Simulation summary

With r2SCAN, we obtain for BaSnF4 (Amm2) a modulus of rigidity (G) of 15.8 GPa, a tensile modulus of 42.3 GPa, a Poisson ratio (ν) of 0.34, a density of 4.81 g/cm³, a bulk modulus (K) of 41.3 GPa and a universal anisotropy of 0.59. Experiment gives BaSnF4 (tetragonal, P4/nmm) a density of 5.15 g/cm³ (X-ray density).
Calculations on Sc2Hf (C2/m) with r2SCAN yield a theoretical E_g (with SOC) of 0.00 eV.
With r2SCAN, we obtain for Cs2ThF6 (Immm) a modulus of the thorium nuclear quadrupole coupling e²Qq/h of 1890 MHz and a highest nuclear quadrupole resonance frequency of thorium of 501 MHz.
With r2SCAN, we obtain for HfMn4Al (F-43m) (remark: metallic, and in good metals electrons carry most of the heat) a Pugh's ratio B/G of 1.12, a longitudinal sound velocity of 4.73 km s⁻¹, a shear-wave speed c_s of 3.02 km s⁻¹, an average acoustic velocity of 3.32 km s⁻¹, a characteristic Debye temperature Θ of 407 K and a theoretical minimum κ_L of 1.0 W/(m·K).
Calculations on InAl4S7 (Pmn2_1) with r2SCAN yield a volume per atom of 24.3 Å³ per atom.
Calculations on TlCuThSe3 (Cmcm) with GW (G0W0@r²SCAN) yield a Z(VBM) of 0.74 and a QP renormalization factor Z_CBM of 0.78.
Calculations on YbCo4O8 (C2/m) with r²SCAN+U yield a hole effective density of states (Nv) at 300 K of 1.1e+20 per cm³, an energy separation to the next valence band of the same spin of 0.07 eV and an energy distance to the opposite-spin VBM of 0.02 eV.
With r2SCAN, we obtain for Sc3RhAl3Sn2 (P-62m) a d_NN(Rh–Al) of 2.60 Å, a d_NN(Sc–Rh) of 2.75 Å and a d_NN(Al–Sn) of 2.78 Å.
With r2SCAN, we obtain for Na2ScInO4 (P2/m) an electron effective mass m_e* at 4° from a of 0.33 m₀, a m_e*[010] of 0.36 m₀ and an electron effective mass at 4° from c* of 0.51 m₀.
Calculations on Rb14Ba2O9 (P-3) with HSE06 yield a theoretical band gap E_g of 2.55 eV.
Calculations on Y2Cu2Zn (Immm) with r2SCAN yield an unscreened plasma frequency of 4.04 eV, an RMS Fermi velocity of 4.41 ×10⁵ m/s, a figure of merit ρ_0λ of 14.6 ×10⁻¹⁶ Ω m², a lowest plasma frequency ω_p of 3.42 eV, a highest plasma frequency ω_p in any direction of 4.46 eV and a ρλ along the most favorable axis of 12.0 ×10⁻¹⁶ Ω m².
Calculations on hexagonal Ce2O3 with r²SCAN+U shifted to the HSE06 gap yield an optical absorption edge at 1 μm⁻¹ (direct transitions only) of 2.99 eV, a theoretical optical absorption onset relative to E_g of 0.04 eV, an optical absorption edge at 10 μm⁻¹ (direct transitions only) of 3.05 eV, a direct-transition absorption coefficient α(589 nm) of 0.00 per μm and a theoretical maximum power conversion efficiency of a 0.5 μm thick solar cell from direct absorption of 4.6 %.
With r²SCAN + spin-orbit coupling, we obtain for Ra3HgTa2O9 (P-3m1) a valence-band spin splitting of 0.00 meV, a spin-splitting parameter α of the valence band of 0.00 eV Å, a conduction-band spin splitting of 0.00 meV and a SOC-induced spin-splitting parameter α (conduction band) of 0.00 eV Å.
With r²SCAN+rVV10, we obtain for CsP7 (Pbcm) an E_f of -0.26 eV atom⁻¹.
With r2SCAN, we obtain for Rb3Pm2SmO6 (C2/m) a d_NN(Sm–O) of 2.38 Å, a d_NN(Pm–O) of 2.40 Å and a d_NN(Rb–O) of 2.94 Å.
Calculations on C16H12Ag2N8 (P-1) with r²SCAN+rVV10 yield a bandgap pressure coefficient α_P of -124 meV/GPa, a theoretical ∂E_g/∂(ln V) of 1.58 eV, a theoretical change in the smallest direct energy gap per unit volumetric strain of 1.58 eV and a bulk modulus (K) of 12.7 GPa.
With r2SCAN, we obtain for MgTiCoNi (F-43m) an ε′(633 nm) of 3.1 and an imaginary part of the dielectric function at 633 nm of 27.
Calculations on BaSb2Se4 (P21/c) with r²SCAN+rVV10 yield a bandgap pressure coefficient α_P of -71.1 meV/GPa, a theoretical ∂E_g/∂(ln V) of 2.17 eV, a theoretical change in the smallest direct energy gap per unit volumetric strain of 1.57 eV and a bulk modulus (K) of 30.6 GPa.
With r2SCAN, we obtain for VOs (Pm-3m) a partial DOS of V 3d states at E_F per eV and V atom of 1.03 and a partial DOS of Os 5d states at E_F per eV and Os atom of 0.44.
With r2SCAN, we obtain for Ti4WIr3 (I4/mmm) a volume per atom of 15.0 Å³ per atom.
Calculations on SrCaS2 (P6_3/mmc) with r²SCAN+rVV10 yield an E_above_hull of 63 meV/atom, a cohesive energy of 5.00 eV atom⁻¹ and a density of 3.19 g/cm³.
Calculations on BaMg(CO3)2 (R-3m) with r2SCAN yield a modulus of the oxygen nuclear quadrupole coupling e²Qq/h of 7.53 MHz and a highest nuclear quadrupole resonance frequency of oxygen of 1.99 MHz.
With r2SCAN, we obtain for CaGeSeO6 (P-31c) a modulus of the oxygen nuclear quadrupole coupling e²Qq/h of 8.54 MHz and a highest nuclear quadrupole resonance frequency of oxygen of 2.37 MHz.
Calculations on TiTeSe (P3m1) with r²SCAN+rVV10 yield an unscreened plasma energy of the conduction electrons of 2.18 eV, a lowest of the three principal unscreened plasma energies of 0.71 eV, a lowest plasmon energy ħω_pl of 6.43 eV, a solar absorptance of an opaque sample of 55 %, a light transmittance τ_v of a 10 nm layer of 44 % and a width of the hyperbolic frequency range of 0.07 eV.